Calculated properties

[rev-vdW-DF2//r2SCAN+rVV10] (111) CaF₂, reaction Ca* + 2 F* + Si(CH3)3(OCH3)(g) → Ca vacancy + CaF(OCH3)(g) + SiF(CH3)3(g) at a top Ca atom (originally bonded to 7 F), 1.52 nm² cell (remark: r2SCAN+rVV10 missed its lab check on which materials etch): overall reaction energy per atom removed = 6.06 eV
[RPBE//r2SCAN+rVV10] α-AlF3(01-12) at its sixfold site, reaction Al* + 3 F* + 2 SiI4(g) → Al vacancy + AlFI2(g) + 2 SiFI3(g) at a top Al atom (originally bonded to 6 F), 1.92 nm² cell (remark: r2SCAN+rVV10 missed its lab check on which materials etch): overall reaction energy per atom removed = 2.91 eV
[HSE06-D3(BJ)//r2SCAN+rVV10] bulk InF3 (R-3c), etch reaction InF3(s) + 3 CH3SH(g) → In(SCH3)3(g) + 3 HF(g) (remark: only r2SCAN+rVV10 has a lab check's verdict): overall reaction energy per atom removed = 2.00 eV
[r2SCAN+rVV10] bulk crystalline Y₂O₃ (Ia-3), etch reaction 1/2 Y2O3(s) + 3 HCl(g) + 2 PMe3(g) → YCl3(PMe3)2(g) + 1.5 H2O(g): overall reaction energy per atom removed = -1.40 eV
[r2SCAN+rVV10] (110) CuCl, reaction Cu* + Cl* + Hhfac(g) → Cu vacancy + Cu(hfac)(g) + HCl(g) at a top Cu atom (originally bonded to 3 Cl), 1.60 nm² cell (remark: this method missed its lab check on which materials etch; the whole slab distorted, so it may not be the real surface): overall reaction energy per atom removed = 2.89 eV
[rev-vdW-DF2//r2SCAN+rVV10] fluorinated α-phase Al₂O₃(0001) with 10.2 F per square nanometre, reaction Al* + 3 F* + PEt3(g) → Al vacancy + AlF3(PEt3)(g) at a top Al atom (originally bonded to 3 F and 3 O), in a rebuilt form of the surface, 1.37 nm² cell (remark: not checked against measurements; the surface has many rebuilt forms, and lower ones may exist): overall reaction energy per atom removed = 2.47 eV
[rev-vdW-DF2//r2SCAN+rVV10] bulk crystalline HfF₄ (C2/c), etch reaction HfF4(s) + en(g) → HfF4(en)(g) (en = ethylenediamine) (remark: only r2SCAN+rVV10 has a lab check's verdict): overall reaction energy per atom removed = 0.19 eV
[RPBE//r2SCAN+rVV10] bulk crystalline BaF₂ (Fm-3m), etch reaction BaF2(s) + 2 HCOOH(g) → Ba(HCOO)2(g) + 2 HF(g) (remark: only r2SCAN+rVV10 has a lab check's verdict): overall reaction energy per atom removed = 2.66 eV
[r2SCAN+rVV10] bulk crystalline CuO (P21/c), etch reaction CuO(s) + 2 HCl(g) + 2 NH3(g) → CuCl2(NH3)2(g) + H2O(g) (remark: r2SCAN+rVV10 distorts this crystal's cell): overall reaction energy per atom removed = -1.74 eV
[rev-vdW-DF2//r2SCAN+rVV10] fivefold site of FeF₃(01-12), reaction Fe* + 3 F* + HBr(g) → Fe vacancy + FeF2Br(g) + HF(g) at a top Fe atom (originally bonded to 5 F), 1.33 nm² cell (remark: r2SCAN+rVV10 missed its lab check on which materials etch): overall reaction energy per atom removed = 3.43 eV
[r2SCAN+rVV10] ScF3(100) at its fivefold site, reaction Sc* + 3 F* + Hdmae(g) → Sc vacancy + ScF2(dmae)(g) + HF(g) (dmae = 2-dimethylaminoethoxide) at a top Sc atom (originally bonded to 5 F), 1.62 nm² cell (remark: this method missed its lab check on which materials etch; includes a rearrangement of the surface; the vacancy's form may be peculiar to r2SCAN+rVV10): overall reaction energy per atom removed = 4.91 eV
[RPBE//r2SCAN+rVV10] bulk crystalline MgO (Fm-3m), etch reaction MgO(s) + 2 HCl(g) + N2H4(g) → MgCl2(N2H4)(g) + H2O(g) (remark: only r2SCAN+rVV10 has a lab check's verdict): overall reaction energy per atom removed = -0.48 eV
[RPBE//r2SCAN+rVV10] Ni(111) with an adatom, reaction Ni* + 2 HCl(g) + 2 N2H4(g) → NiCl2(N2H4)2(g) + H2(g) at the added Ni atom (originally bonded to 3 Ni), 1.30 nm² cell (remark: not checked against measurements; another spin state is close in energy): overall reaction energy per atom removed = -2.14 eV
[r2SCAN+rVV10] bulk crystalline CaO (Fm-3m), etch reaction CaO(s) + 2 HCl(g) + TMEDA(g) → CaCl2(TMEDA)(g) + H2O(g) (TMEDA = tetramethylethylenediamine): overall reaction energy per atom removed = -1.11 eV
[rev-vdW-DF2//r2SCAN+rVV10] (100) LiF, reaction Li* + F* + CF3COOH(g) → Li vacancy + Li(CF3COO)(g) + HF(g) at a top Li atom (originally bonded to 5 F), 1.18 nm² cell (remark: r2SCAN+rVV10 missed its lab check on which materials etch): overall reaction energy per atom removed = 3.22 eV
[HSE06-D3(BJ)//r2SCAN+rVV10] bulk crystalline LaCl₃ (P63/m), etch reaction LaCl3(s) + 2 CH3SH(g) → LaCl(SCH3)2(g) + 2 HCl(g) (remark: only r2SCAN+rVV10 has a lab check's verdict): overall reaction energy per atom removed = 5.31 eV
[HSE06-D3(BJ)//r2SCAN+rVV10] bare rutile SnO2(110), reaction Sn* + 4 CH3SH(g) → Sn vacancy holding 4 H + Sn(SCH3)4(g) at a top Sn atom (originally bonded to 5 O), 1.29 nm² cell (remark: r2SCAN+rVV10 missed its lab check on which materials etch; sensitive to the slab's thickness): overall reaction energy per atom removed = -2.33 eV
[HSE06-D3(BJ)//r2SCAN+rVV10] HfF4(-111), reaction Hf* + 4 F* + 2 Al(CH3)3(g) → Hf vacancy + HfF2(CH3)2(g) + 2 AlF(CH3)2(g) at a top Hf atom (originally bonded to 6 F), 1.78 nm² cell (remark: r2SCAN+rVV10 missed its lab check on which materials etch): overall reaction energy per atom removed = 3.16 eV
[rev-vdW-DF2//r2SCAN+rVV10] bulk SnF4 (I4/mmm), etch reaction SnF4(s) + Htfac(g) → SnF3(tfac)(g) + HF(g) (tfac = trifluoroacetylacetonate) (remark: only r2SCAN+rVV10 has a lab check's verdict): overall reaction energy per atom removed = 1.28 eV
[rev-vdW-DF2//r2SCAN+rVV10] CdF2(111), reaction Cd* + 2 F* + 2 pyridine(g) → Cd vacancy + CdF2(py)2(g) (py = pyridine) at a top Cd atom (originally bonded to 7 F), 1.50 nm² cell (remark: not checked against measurements): overall reaction energy per atom removed = 2.13 eV
[r2SCAN+rVV10] bulk GaF3 (R-3c), etch reaction GaF3(s) + 3 Htfac(g) → Ga(tfac)3(g) + 3 HF(g) (tfac = trifluoroacetylacetonate): overall reaction energy per atom removed = 1.51 eV
[ωB97M-V//r2SCAN+rVV10] bulk ZnF2 (P42/mnm), etch reaction ZnF2(s) + 2 NMe3(g) → ZnF2(NMe3)2(g) (remark: only r2SCAN+rVV10 has a lab check's verdict): overall reaction energy per atom removed = 0.60 eV
[rev-vdW-DF2//r2SCAN+rVV10] β-ZrF4(100) with one added ZrF4 unit, reaction Zr* + 4 F* + Hacnac(g) → ZrF3(acnac)(g) + HF(g) (acnac = 4-iminopent-2-en-2-olate) at the added Zr atom (originally bonded to 6 F), 1.54 nm² cell (remark: r2SCAN+rVV10 missed its lab check on which materials etch): overall reaction energy per atom removed = 1.28 eV
[HSE06-D3(BJ)//r2SCAN+rVV10] CuCl2(001), reaction Cu* + 2 Cl* + 2 PF3(g) → Cu vacancy + CuCl2(PF3)2(g) at a top Cu atom (originally bonded to 4 Cl), 1.67 nm² cell (remark: not checked against measurements; a lower magnetic state may exist; its electronic state is in doubt): overall reaction energy per atom removed = 2.56 eV
[ωB97M-V//r2SCAN+rVV10] bulk crystalline MgF₂ (P42/mnm), etch reaction MgF2(s) + CH3CN(g) → MgF2(CH3CN)(g) (remark: only r2SCAN+rVV10 has a lab check's verdict): overall reaction energy per atom removed = 3.14 eV
[r2SCAN+rVV10] bulk crystalline MgCl₂ (R-3m), etch reaction MgCl2(s) + CH3COOH(g) → MgCl(CH3COO)(g) + HCl(g): overall reaction energy per atom removed = 2.43 eV
[rev-vdW-DF2//r2SCAN+rVV10] CuBr(110), reaction Cu* + Br* + 2 pyridine(g) → Cu vacancy + CuBr(py)2(g) (py = pyridine) at a top Cu atom (originally bonded to 3 Br), 1.78 nm² cell (remark: not checked against measurements; the whole slab distorted, so it may not be the real surface): overall reaction energy per atom removed = 0.08 eV
[r2SCAN+rVV10] (010) YF₃, reaction Y* + 3 F* + 3 SiI4(g) → Y vacancy + YI3(g) + 3 SiFI3(g) at a top Y atom (originally bonded to 8 F), 1.66 nm² cell (remark: this method missed its lab check on which materials etch): overall reaction energy per atom removed = 5.10 eV
[ωB97M-V//r2SCAN+rVV10] HfOF₂ in amorphous form, reaction Hf* + 4 F* + PMe3(g) → Hf vacancy + HfF4(PMe3)(g) at a top Hf atom (originally bonded to 6 F), 1.39 nm² cell (remark: not checked against measurements; one site of one small amorphous model): overall reaction energy per atom removed = 2.13 eV
[rev-vdW-DF2//r2SCAN+rVV10] (10-14) FeCl₂, reaction Fe* + 2 Cl* + pyridine(g) → Fe vacancy + FeCl2(py)(g) (py = pyridine) at a top Fe atom (originally bonded to 5 Cl), 1.50 nm² cell (remark: not checked against measurements; includes a rearrangement of the surface; its electronic state is in doubt; the vacancy's form may be peculiar to r2SCAN+rVV10): overall reaction energy per atom removed = 0.17 eV
[RPBE//r2SCAN+rVV10] bulk crystalline CoO (Fm-3m), etch reaction CoO(s) + 2 CF3COOH(g) → Co(CF3COO)2(g) + H2O(g) (remark: only r2SCAN+rVV10 has a lab check's verdict): overall reaction energy per atom removed = 0.23 eV
[rev-vdW-DF2//r2SCAN+rVV10] bulk crystalline CoCl₂ (R-3m), etch reaction CoCl2(s) + Hdmae(g) → CoCl(dmae)(g) + HCl(g) (dmae = 2-dimethylaminoethoxide) (remark: only r2SCAN+rVV10 has a lab check's verdict; its electronic state is in doubt): overall reaction energy per atom removed = 1.75 eV